{"compound": "LiCH₃S₃", "space_group": "Pna2₁, orthorhombic", "method": "r2SCAN+D3(BJ)", "density [g/cm³]": 1.362, "mean distance to the nearest neighbour [Å]": 1.500, "lattice constant a [Å]": 11.96, "lattice constant b [Å]": 8.033, "lattice constant c [Å]": 5.998, "mean distance from the S site to its first shell of neighbours [Å]": 1.514}
{"compound": "ordered Mg₀.₆₂₅Zn₀.₃₇₅O", "space_group": "R3m, rhombohedral", "system": "biaxial ε∥ = -0.75%, (0001) plane", "method": "PET-OMAD-S+D3(BJ) (machine-learned potential)", "volume [Å³/atom]": 9.2}
{"compound": "SnSi2C3", "space_group": "P3m1", "method": "SevenNet-l3i5 (machine-learned potential)", "formation energy [eV/atom]": 0.37}
{"compound": "WSiAs", "space_group": "P4/nmm, tetragonal", "method": "PBE", "formation energy [eV/atom]": -0.07}
{"compound": "NbWCN", "space_group": "P3m1, trigonal", "system": "biaxial ε∥ = +0.75%, (0001) plane", "method": "LDA", "density of states within about 0.2 eV of the Fermi level [states/eV per atom]": 0.157, "mean Fermi velocity [10⁵ m/s]": 3.265}
{"compound": "Li₄BaN₂", "space_group": "I4₁/amd, tetragonal", "system": "biaxial ε∥ = +0.5%, (110) plane", "method": "PBE+D3(BJ)", "remark": "doubtful", "hole mass (harmonic mean over directions) [m_e]": 2.037}
{"compound": "Ni2PdIn3", "space_group": "Cmmm", "system": "+3% biaxial strain in the (001) plane", "method": "r²SCAN", "density of states within about 0.2 eV of the Fermi level [states/eV per atom]": 0.522, "energy relative to the unstrained cell [meV/atom]": 22.12, "mean in-plane stress, positive in tension [GPa]": 5.855}
{"compound": "ordered Ge₀.₂₅Si₀.₇₅O₂", "space_group": "P3, trigonal", "system": "+1.6% axial strain in the [0001] direction", "method": "PBEsol", "hole mass (harmonic mean over directions) [m_e]": 1.919, "energy relative to the unstrained cell [meV/atom]": 2.491, "uniaxial stress, positive in tension [GPa]": 3.152}
{"compound": "KCdSb", "space_group": "P4/nmm", "system": "-3% biaxial strain in the (001) plane, other dimensions held", "method": "LDA", "energy relative to the unstrained cell [meV/atom]": 13.79, "mean in-plane stress, positive in tension [GPa]": -2.622}
{"compound": "Ba₂HgGeO₅", "space_group": "Pmm2, orthorhombic", "method": "SCAN", "density of states within about 0.2 eV of the Fermi level [states/eV per atom]": 0.136}
{"compound": "Y₆ScGaN₈", "space_group": "C2/m, monoclinic", "method": "r2SCAN+rVV10", "remark": "doubtful: it includes the strain energy of another functional's geometry", "formation energy [eV/atom]": -1.82}
{"compound": "CuSnP₂", "space_group": "I4̄2d, tetragonal", "method": "MACE-MPA-0 (machine-learned potential)", "bulk modulus [GPa]": 62}
{"compound": "HfSnSe₄", "space_group": "P3̄m1, trigonal", "method": "GW (G0W0@PBE)", "computed smallest direct gap [eV]": 1.510}
{"compound": "ordered PbS₀.₅Se₀.₅", "space_group": "R3̄m, rhombohedral", "method": "PBE", "density [g/cm³]": 7.641, "mean distance to the nearest neighbour [Å]": 3.037, "lattice constant a [Å]": 4.322, "lattice constant c [Å]": 21.18, "mean distance from the Pb site to its 6 nearest neighbours [Å]": 3.057}
{"compound": "ordered Mg₀.₅Zn₀.₅O", "space_group": "P3m1, trigonal", "system": "ordered P3m1 structure with 50% unlike-atom pairs", "method": "PBE", "volume [Å³/atom]": 12.2}
{"compound": "Ti₆IrPd", "space_group": "P6̄m2, hexagonal", "method": "PBE", "density [g/cm³]": 7.486, "mean distance to the nearest neighbour [Å]": 2.738, "lattice constant a [Å]": 5.606, "lattice constant c [Å]": 4.774, "mean distance from the Ti site to its 12 nearest neighbours [Å]": 2.849}
{"compound": "ScCoGa₅", "space_group": "P4/mmm, tetragonal", "method": "PBE", "formation energy [eV/atom]": -0.45}
{"compound": "hexagonal La₂O₃", "space_group": "P3̄m1, trigonal", "system": "biaxial ε∥ = -3%, (112̄0) plane", "experiment": "unstrained La2O3 (P-3m1): static permittivity = 30 (approximate)", "method": "PBEsol", "static dielectric constant": 24.4}
{"compound": "NaLaSn₂O₆", "space_group": "P4/mmm, tetragonal", "method": "r²SCAN", "density [g/cm³]": 6.220, "mean distance to the nearest neighbour [Å]": 2.175, "lattice constant a [Å]": 4.025, "lattice constant c [Å]": 8.162, "mean distance from the Sn site to its 6 nearest neighbours [Å]": 2.035}
{"compound": "SrIn₂SbP", "space_group": "P6₃mc, hexagonal", "system": "+1.5% axial strain in the [0001] direction", "method": "PBE0@PBE", "remark": "doubtful: the step to a band edge, which was taken from another method's bands, may not hold here", "computed smallest direct gap [eV]": 0.559}
{"compound": "Fe2CoPtB2", "space_group": "Pma2", "method": "PBEsol", "volume [Å³/atom]": 9.5}
{"compound": "CuBaF₃", "space_group": "Pm3̄m, cubic", "method": "PBE", "remark": "doubtful", "density of states within about 0.2 eV of the Fermi level [states/eV per atom]": 0.116}
{"compound": "Ge₂Sc₂SeTe₄", "space_group": "Cm, monoclinic", "method": "r²SCAN", "density [g/cm³]": 5.346, "mean distance to the nearest neighbour [Å]": 2.745, "lattice constant a [Å]": 13.22, "lattice constant b [Å]": 5.829, "lattice constant c [Å]": 9.348, "β of the conventional cell [°]": 134.7}
{"compound": "TeGeO₄", "space_group": "Cmmm, orthorhombic", "method": "LDA+U", "computed smallest direct gap [eV]": 1.655}